Calculated properties

crystal & symmetry & system & theory & result \\
\hline
CsRbGeCl4 & I4mm, no. 107 & under uniaxial strain of +2% in the [110] direction, other dimensions fixed & LDA & E_strained − E_unstrained 1.519 meV per atom; uniaxial stress σ (positive in tension) 0.779 GPa \\
Sc2AlN3 & Immm, no. 71 & under uniaxial strain of -1% in the [001] direction & r2SCAN & E_strained − E_unstrained 1.553 meV per atom; uniaxial stress σ (positive in tension) -4.503 GPa \\
In6NP4As & R3, no. 146 & ε_biax = -2% in the (0001) plane & GFN1-xTB (tight binding) & E_strained − E_unstrained 7.241 meV per atom; average in-plane stress (σxx + σyy)/2 (tensile > 0) -2.360 GPa \\
Pb2SnSe2Te & P-3m1 & +1.5% biaxial strain in the (10-10) plane & r2SCAN+SOC & E_strained − E_unstrained 3.281 meV per atom; average in-plane stress (σxx + σyy)/2 (tensile > 0) 1.142 GPa \\
Mg2SiO4 & P-3m1, no. 164 & under uniaxial strain of -2.4% in the [1-100] direction & rigid-ion Morse (force field) & E_strained − E_unstrained 2.268 meV per atom; uniaxial stress σ (positive in tension) -2.947 GPa \\
LiSnAs & R-3m, no. 166 & ε_biax = -1% in the (10-10) plane & PBEsol & E_strained − E_unstrained 1.102 meV per atom; average in-plane stress (σxx + σyy)/2 (tensile > 0) -0.830 GPa \\
GaAl4N2P3 & I-4m2, no. 119 & ε_biax = +1.6% in the (001) plane & r2SCAN & E_strained − E_unstrained 4.329 meV per atom; average in-plane stress (σxx + σyy)/2 (tensile > 0) 2.721 GPa \\
MgCdSTe & P3m1, no. 156 & under uniaxial strain of +1% in the [0001] direction, other dimensions fixed & r2SCAN & E_strained − E_unstrained 0.723 meV per atom; uniaxial stress σ (positive in tension) 0.788 GPa \\
SrCa2As2 & P-3m1 & +2.4% biaxial strain in the (0001) plane, other dimensions held & r2SCAN & E_strained − E_unstrained 11.08 meV per atom; average in-plane stress (σxx + σyy)/2 (tensile > 0) 2.300 GPa \\
AlP & P42/mnm, no. 136 & ε_biax = +3% in the (100) plane & PBEsol & E_strained − E_unstrained 14.50 meV per atom; average in-plane stress (σxx + σyy)/2 (tensile > 0) 3.875 GPa \\
β-Si3N4 & - & under uniaxial strain of -0.75% in the [11-20] direction & MS1 & E_strained − E_unstrained 0.798 meV per atom; uniaxial stress σ (positive in tension) -2.479 GPa \\
scheelite-type CaWO4 & - & [001]–[110] shear strain: +1.5% & SOGGA & E_strained − E_unstrained 0.249 meV per atom; shear stress component 0.414 GPa \\
Al2PAs & P3m1, no. 156 & under uniaxial strain of +3% in the [0001] direction, other dimensions fixed & LDA & E_strained − E_unstrained 9.446 meV per atom; uniaxial stress σ (positive in tension) 4.722 GPa \\
Rb2InBiI6 & R-3, no. 148 & ε_biax = -1.2% in the (11-20) plane & r2SCAN & E_strained − E_unstrained 0.654 meV per atom; average in-plane stress (σxx + σyy)/2 (tensile > 0) -0.185 GPa \\
Li3SbS4 & P-43m & +0.5% biaxial strain in the (001) plane & PBEsol & E_strained − E_unstrained 0.119 meV per atom; average in-plane stress (σxx + σyy)/2 (tensile > 0) 0.178 GPa \\
Ca2InSbO6 & C2/m, no. 12 & (100) in-plane biaxial strain of +1.6%, no out-of-plane cell relaxation & r2SCAN & E_strained − E_unstrained 7.629 meV per atom; average in-plane stress (σxx + σyy)/2 (tensile > 0) 5.797 GPa \\
anatase HfO2 & - & under uniaxial strain of +2% in the [001] direction, other dimensions fixed & PBEsol & E_strained − E_unstrained 3.600 meV per atom; uniaxial stress σ (positive in tension) 4.567 GPa \\
Sn3S2Se4 & P-3m1, no. 164 & ε_biax = +3% in the (0001) plane & r2SCAN+D3(BJ) & E_strained − E_unstrained 18.17 meV per atom; average in-plane stress (σxx + σyy)/2 (tensile > 0) 3.672 GPa \\
BSi2As & I-42d, no. 122 & (100) in-plane biaxial strain of +1%, no out-of-plane cell relaxation & LDA & E_strained − E_unstrained 2.597 meV per atom; average in-plane stress (σxx + σyy)/2 (tensile > 0) 2.635 GPa \\
LiTlZrF6 & P312, no. 149 & ε_biax = +1.5% in the (0001) plane & MACE-MPA-0 (machine-learned potential) & E_strained − E_unstrained 1.249 meV per atom; average in-plane stress (σxx + σyy)/2 (tensile > 0) 0.697 GPa \\
rutile SnO2 & P42/mnm, no. 136 & [001]–[110] shear strain: +2.4% & PBEsol & E_strained − E_unstrained 1.960 meV per atom; shear stress component 2.149 GPa \\
CdZn4S3Te2 & R3m, no. 160 & ε_biax = -0.75% in the (11-20) plane & r2SCAN & E_strained − E_unstrained 0.908 meV per atom; average in-plane stress (σxx + σyy)/2 (tensile > 0) -0.805 GPa \\
V7Cr & I4/mmm, no. 139 & ε_biax = +3% in the (001) plane & PET-MAD-S 1.6 (machine-learned potential) & E_strained − E_unstrained 15.69 meV per atom; average in-plane stress (σxx + σyy)/2 (tensile > 0) 6.251 GPa \\
zinc-blende HgSe & F-43m, no. 216 & (111) in-plane biaxial strain of -3%, no out-of-plane cell relaxation & PET-OMat-S (machine-learned potential) & E_strained − E_unstrained 18.10 meV per atom; average in-plane stress (σxx + σyy)/2 (tensile > 0) -3.321 GPa \\